Simulation summary

Crystal & Space group & Case & Theory & Result \\
\hline
KInBr2 & Fm-3m & - & r2SCAN+rVV10 & calculated density 4.28 g/cm³; E_compound − E_competing phases 47 meV/atom; cohesive energy per atom 2.95 eV/atom \\
Ra2SrMoO6 & I4/m, #87 & compare: mixture & DFT-PBEsol & V_PBEsol 15.94 A^3/atom; PBEsol formation enthalpy ΔHf at 0 K -2.653 eV/atom \\
KMnIn2Cl5 & P4/mmm & - & r2SCAN+rVV10 & formation energy -1.47 eV/atom \\
Ba2EuTaO6 & R-3 & - & DFT (r2SCAN) & calculated density 7.56 g/cm³; E_compound − E_competing phases -59 meV/atom; cohesive energy per atom 6.39 eV/atom \\